First-principles data

compound & case & theory & remark & oxygen K-edge photoabsorption cross section at peak 1 of 4 [Mb] & oxygen K-edge photoabsorption cross section at peak 2 of 4 [Mb] & O K-edge absorption cross section at the 3rd of 4 peaks [Mb] & absolute height of the 4th of 4 oxygen K-edge XAS peaks [Mb] \\
\hline
amorphous InGaZnO4 & O atom (neighbours Ga at 1.90 Å (which has 4 O), Ga at 1.90 Å (4 O), Zn at 2.09 Å (4 O), Zn at 2.20 Å (5 O); 2.72 Å from the defect) at an O vacancy (charge +2; the missing O was bonded to 1 Ga and 3 Zn; nearest metals Zn at 2.1 Å, Zn at 2.6 Å, Zn at 2.7 Å, Ga at 2.9 Å and In at 3.5 Å), 1 eV broadening, energy scale calibrated to ZnO's measured peak & LAK with a full core hole on r²SCAN geometries & not checked against measurements; a learned potential made the glass & 0.92 & 0.86 & 0.55 & 0.56 \\